compound & space group & case & functional & remark & result \\
\hline
V3IrRh & Cmmm & - & r2SCAN meta-GGA & - & average volume per atom 13.6 A^3/atom \\
α-Ti$_2$O$_3$ & - & $\mathrm{Cr_{Ti}}$, 25% Cr & PBEsol+U & doubtful: the cells may be in different spin or electronic states, so their differences needn't come from the stated change & density of states within about 0.4 eV of the Fermi energy 0.221 states/eV per atom \\
ordered Ta$_{1.5}$Nb$_{0.5}$CN & P3m1, No. 156 & neutral $\mathrm{v_{N}}$ (next to 4 Ta), 32-atom cell & AM05 & - & density of states within about 0.4 eV of the Fermi energy 0.501 states/eV per atom \\
ordered SrMg$_2$In$_{0.5}$Ga$_{1.5}$ & P-4m2, No. 115 & neutral $\mathrm{In_{Ga}}$ (4-fold site), 30-atom cell, from the pure elements & r2SCAN-L & doubtful: it includes the strain energy of another functional's geometry & formation energy -0.14 eV \\
Cu$_4$Zn$_8$Sn & C2/m, No. 12 & $\mathrm{Al_{Zn}}$ (14-fold site), 1 in 16 & r2SCAN meta-GGA & - & lattice parameter a 9.938 Å; b lattice parameter 8.687 Å; lattice constant c 5.024 Å; avg. dopant–NN distance (14 neighbors) 2.837 Å; ΔV$_{atom}$/V$_{atom}$ 0.457 % \\
InVO$_4$-I & - & $\mathrm{Zr_{V}}$ (site 1 of 2), 1 in 4 & DFT (PBEsol) & doubtful: it relaxed to a cell whose proportions differ from the given one's by over 8% & total spin magnetic moment of the cell 1 Bohr magnetons; largest on-site spin moment 0.348 Bohr magnetons \\
Mg$_2$HfO$_4$ & C2/m, No. 12 & (100)-oriented surface, 21.1 Å film & r2SCAN+rVV10 & doubtful: it includes the strain energy of another functional's geometry & surface energy per unit area 0.95 J m-2 \\
RbAlSbH & R3m, No. 160 & (11-20)-oriented surface, 13.1 Å film & HSE06 hybrid DFT & - & E$_{vac}$ − E$_{VBM}$ 4.05 eV \\
Ti$_2$NbAl$_3$ & Cmmm, No. 65 & $\mathrm{In_{Al}}$ (next to 4 Al, 2 Nb and 6 Ti), 1 in 18 & r2SCAN+SOC & - & density of states within about 0.4 eV of the Fermi energy 0.617 states/eV per atom \\
Ti$_2$InN MAX phase & - & (10-10)-oriented surface, 10.6 Å film & HSE06 hybrid DFT & - & WF 3.61 eV \\
VSnS4 & P2/c & neutral S vacancy (next to 2 Sn and 1 V), 24-atom cell, from the pure elements & r2SCAN+D3(BJ) & - & formation energy 0.67 eV \\
SnPtTa4S12 & P-1 & - & r2SCAN+D3(BJ) & - & average volume per atom 19.7 A^3/atom \\
Ta$_3$Fe & Pm-3n, No. 223 & $\mathrm{Ti_{Ta}}$, 1 in 24 & r2SCAN+SOC & - & density of states within about 0.4 eV of the Fermi energy 0.734 states/eV per atom \\
Nb$_4$AuSiC$_2$ & P-6m2, No. 187 & - & BEEF-vdW & doubtful: it includes the strain energy of another functional's geometry & heat of formation -0.49 eV atom⁻¹ \\
Mg2Y2Cu & C2/c & neutral Cu-on-Y antisite, 30-atom cell, from the pure elements & HSE06 hybrid DFT & doubtful: it includes the strain energy of another functional's geometry & formation energy 0.91 eV \\
HfRh$_2$Zn & Fm-3m, No. 225 & $\mathrm{Au_{Rh}}$, 1 in 16 & HSEsol & - & density of states within about 0.4 eV of the Fermi energy 0.275 states/eV per atom \\
Ca$_3$Ni$_7$Si$_2$ & C2/m, No. 12 & $\mathrm{Y_{Ca}}$ (16-fold site), 1 in 9 & DFT (PBEsol) & - & density of states within about 0.4 eV of the Fermi energy 0.569 states/eV per atom \\
hexagonal YInO$_3$ & P6$_3$cm, No. 185 & $\mathrm{Fe_{In}}$, 1 in 6 & PBEsol+DMFT & - & largest persistent d-electron local moment in the paramagnet 4.703 Bohr magnetons; largest equal-time local magnetic moment of any d shell 4.731 Bohr magnetons \\
PtS2 & Pbca & - & rev-vdW-DF2 & - & calculated direct gap E$_g$,dir 1.094 eV \\
ordered Zr$_{0.5}$Ti$_{0.5}$GeTe & P4mm, No. 99 & neutral $\mathrm{v_{Ti}}$, 24-atom cell, from the pure elements & SevenNet-0+D3(BJ) (machine-learned potential) & - & formation energy 2.89 eV \\
NaNdSe2 & R-3m & (11-20) surface, 8.4 Å film & DFT (PBEsol) & - & magnetic moment 0.75 μ_B/atom \\
full-Heusler Co$_2$FeSi & - & $\mathrm{Ga_{Fe}}$, 1 in 8 & PBEsol+DMFT & - & largest persistent d-electron local moment in the paramagnet 2.510 Bohr magnetons; largest equal-time local magnetic moment of any d shell 2.718 Bohr magnetons \\
Rh$_2$O$_3$(II) & - & (100)-oriented surface, 7.2 Å film & r2SCAN+SOC & doubtful: it includes the strain energy of another functional's geometry & surface energy per unit area 1.59 J m-2 \\
BaCo$_3$NiO$_8$ & R-3m, No. 166 & $\mathrm{Ir_{Ni}}$, 1 in 4 & HSE06 hybrid DFT & doubtful & calculated energy gap between occupied and unoccupied states 0.814 eV \\
Ba3CoTa2O9 & P-3m1 & Sn substituting for Ta, 1 in 4 & r2SCAN meta-GGA & - & lattice parameter a 5.765 Å; lattice constant c 7.095 Å; avg. dopant–NN distance (6 neighbors) 2.071 Å; ΔV$_{atom}$/V$_{atom}$ -0.455 % \\
Ti$_5$In$_2$Sb & I4/mmm, No. 139 & (100)-oriented surface, 10.4 Å film & HSE12s & - & calculated VBM–CBM gap 0.00 eV \\
MgCd$_2$S$_2$Se & Imm2, No. 44 & (100)-oriented surface, 8.3 Å film & PBEsol+D3 & - & calculated VBM–CBM gap 1.95 eV \\
RuCoCu$_2$ & P4/mmm, No. 123 & (110)-oriented surface, 7.1 Å film & r2SCAN meta-GGA & - & density of states within about 0.2 eV of the Fermi energy 0.631 states/eV per atom; spin polarisation of the electronic states near the Fermi level -50.81 %; largest on-site spin moment 2.079 Bohr magnetons \\
AuCu$_2$Zn & I4/mmm, No. 139 & (100)-oriented surface, 7.5 Å film & DFT (PBEsol) & doubtful: the k-mesh, or the interpolation on it, may be too coarse & density of states within about 0.2 eV of the Fermi energy 0.312 states/eV per atom \\
Pt$_2$Sn$_3$ & P6$_3$/mmc, No. 194 & - & MS-PBEl & - & density of states within about 0.4 eV of the Fermi energy 0.322 states/eV per atom \\
La2CrAl3 & P63/mmc & (10-10) surface, 14.8 Å film & DFT (PBEsol) & - & surface energy per unit area 1.14 J m-2 \\
MAB phase Mo2AlB2 & Cmmm & - & r2SCAN meta-GGA & - & density of states within about 0.4 eV of the Fermi energy 0.417 states/eV per atom \\